formula & symmetry & case & functional & remark & result \\
\hline
Ca1 Ge6 Mn4 & No. 121 & - & HSEsol & - & density of electronic states g(E) within roughly 0.4 eV on either side of the Fermi level 0.411 states/eV per atom; degree of spin polarisation around E$_{F}$ -6.45 %; maximum site-projected spin moment 2.934 Bohr magnetons \\
Cs2 F5 Na1 Nb1 O1 & No. 107 & neutral interstitial Na ($\mathrm{Na_{i}}$), 30-atom host supercell & r²SCAN+SOC & doubtful: the average over energy may be far from the value at the Fermi level itself, and can even change the other way & density of electronic states g(E) within roughly 0.4 eV on either side of the Fermi level 0.268 states/eV per atom \\
N6 Y5 Zr1 & No. 12 & B incorporated on the N sublattice ($\mathrm{B_{N}}$) (site 1 of 2), on 1 of 18 sublattice sites & LDA & - & density of electronic states g(E) within roughly 0.4 eV on either side of the Fermi level 0.149 states/eV per atom \\
MgZrPdCu & F-43m & neutral Mg-on-Pd antisite, 32-atom cell & HSE06 & - & density of electronic states g(E) within roughly 0.4 eV on either side of the Fermi level 0.533 states/eV per atom \\
Nb1 O8 Sr6 & No. 225 & - & LAK & - & density of electronic states g(E) within roughly 0.4 eV on either side of the Fermi level 0.447 states/eV per atom \\
Ag1 F6 Pd1 Rb2 & No. 139 & neutral Rb vacancy ($\mathrm{V_{Rb}}$), 30-atom host supercell & HSE06 & doubtful: the run may have ended in a false, metastable or unconverged electronic or spin state & density of electronic states g(E) within roughly 0.4 eV on either side of the Fermi level 0.248 states/eV per atom \\
Ca2 Ge2 Ni1 Ru1 & No. 115 & - & BLYP & - & density of electronic states g(E) within roughly 0.4 eV on either side of the Fermi level 0.652 states/eV per atom \\
La3RuIn & R3c & Ag substituting for In, 1 in 6 & HSE06 & - & density of electronic states g(E) within roughly 0.4 eV on either side of the Fermi level 0.596 states/eV per atom \\
As1 Se3 Ti3 & No. 176 & - & PBEsol & - & density of electronic states g(E) within roughly 0.4 eV on either side of the Fermi level 0.652 states/eV per atom; G$_{H}$ 43.35 GPa; Young's modulus (Voigt–Reuss–Hill average) 107.0 GPa; single-crystal elastic constant C11 108.3 GPa; single-crystal elastic constant C12 43.19 GPa; single-crystal elastic constant C13 42.51 GPa \\
Ca2Sc3Se6 & C2/m & - & r2SCAN & - & density of electronic states g(E) within roughly 0.4 eV on either side of the Fermi level 0.359 states/eV per atom; G$_{H}$ 37.95 GPa; Young's modulus (Voigt–Reuss–Hill average) 92.77 GPa; Poisson's ratio (Voigt–Reuss–Hill average) 0.222; isotropic aggregate V$_{P}$ 4.993 km s⁻¹; transverse sound velocity v$_{t}$ of the polycrystalline aggregate 2.984 km s⁻¹ \\
C1 Ga1 Mn1 Ti1 & No. 186 & - & PBEsol & - & density of electronic states g(E) within roughly 0.4 eV on either side of the Fermi level 0.634 states/eV per atom; degree of spin polarisation around E$_{F}$ 6.74 % \\
ordered Ta$_{0.25}$Nb$_{0.75}$Mo & No. 47 & neutral Mo vacancy ($\mathrm{V_{Mo}}$) (next to 6 Nb and 2 Ta), 32-atom host supercell & vdW-DF-cx & - & density of electronic states g(E) within roughly 0.4 eV on either side of the Fermi level 0.798 states/eV per atom \\
C3 Nb5 W1 & No. 156 & neutral interstitial C ($\mathrm{C_{i}}$), 36-atom host supercell & HSE06 & - & density of electronic states g(E) within roughly 0.4 eV on either side of the Fermi level 0.275 states/eV per atom \\
O1 Sc3 Zr1 & No. 8 & neutral O vacancy ($\mathrm{V_{O}}$) (next to 6 Sc), 30-atom host supercell & r2SCAN & - & density of electronic states g(E) within roughly 0.4 eV on either side of the Fermi level 1.068 states/eV per atom \\
B3 Re1 U1 & No. 194 & Hf incorporated on the U sublattice ($\mathrm{Hf_{U}}$), on 1 of 6 sublattice sites & PBEsol & - & density of electronic states g(E) within roughly 0.4 eV on either side of the Fermi level 0.556 states/eV per atom \\
C2 Hf2 N1 Zr1 & No. 156 & B incorporated on the C sublattice ($\mathrm{B_{C}}$) (next to 6 Hf), 12.5% B-doped & r2SCAN & - & density of electronic states g(E) within roughly 0.4 eV on either side of the Fermi level 0.164 states/eV per atom \\
PtNiAl3 & P3m1 & Ir substituting for Pt, 1 in 6 & TPSS & - & density of electronic states g(E) within roughly 0.4 eV on either side of the Fermi level 0.252 states/eV per atom \\
Ge4 Hf4 Mo3 Ta1 & No. 6 & - & PBEsol & - & density of electronic states g(E) within roughly 0.4 eV on either side of the Fermi level 0.366 states/eV per atom; alloy formation enthalpy from the Pnma parent compounds HfMoGe and HfTaGe -21.97 meV per atom \\
Al3 Hf2 Ir1 & No. 194 & Pd incorporated on the Ir sublattice ($\mathrm{Pd_{Ir}}$), on 1 of 6 sublattice sites & PBEsol & - & density of electronic states g(E) within roughly 0.4 eV on either side of the Fermi level 0.818 states/eV per atom \\
Mo14 Nb1 W1 & No. 123 & neutral Nb on the Mo site ($\mathrm{Nb_{Mo}}$) (site 2 of 5), 32-atom host supercell & r²SCAN+SOC & - & density of electronic states g(E) within roughly 0.4 eV on either side of the Fermi level 0.515 states/eV per atom \\
Hf6 N7 Zr1 & No. 12 & S incorporated on the N sublattice ($\mathrm{S_{N}}$) (site 3 of 4), on 1 of 21 sublattice sites & HSE03 & - & density of electronic states g(E) within roughly 0.4 eV on either side of the Fermi level 0.281 states/eV per atom \\
As1 In2 N1 & No. 26 & neutral In vacancy ($\mathrm{V_{In}}$) (site 1 of 2), 32-atom host supercell & r2SCAN & - & density of electronic states g(E) within roughly 0.4 eV on either side of the Fermi level 0.296 states/eV per atom \\
P1 Si2 Te3 Y6 & No. 12 & neutral Si vacancy ($\mathrm{V_{Si}}$), 36-atom host supercell & r²SCAN+SOC & - & density of electronic states g(E) within roughly 0.4 eV on either side of the Fermi level 0.310 states/eV per atom \\
Rh3CuAl4 & Pmmm & Li substituting for Cu, 1 in 4 & HISS & - & density of electronic states g(E) within roughly 0.4 eV on either side of the Fermi level 0.266 states/eV per atom \\